Computed values

AsIr6P3Sc (#174) by GGA-PBEsol (remark: doubtful: it includes the strain energy of another functional's geometry) => formation energy -0.5 eV per atom
CN3Ti4 (#12) by PET-MAD-S 1.6 (machine-learned potential) => formation energy -1.8 eV per atom
Al3GaO6 (#155) by LDA (remark: doubtful: it includes the strain energy of another functional's geometry) => formation energy -3.0 eV per atom
FeMnNi9Pt (#99) by GGA-PBEsol => formation energy -0.1 eV per atom